Simulation summary

crystal & symmetry & system & method & near-Fermi-level density of states (DOS, window half-width ≈ 0.2 eV) [states/eV per atom] \\
\hline
tetragonal ordered Sn0.5Si0.5 & I-4m2 & (100) facet, 13.4 Å film & RPBE & 0.519 \\
monoclinic MoW2Si6 & C2/m & (100) facet, 7.8 Å film & RPBE & 0.509 \\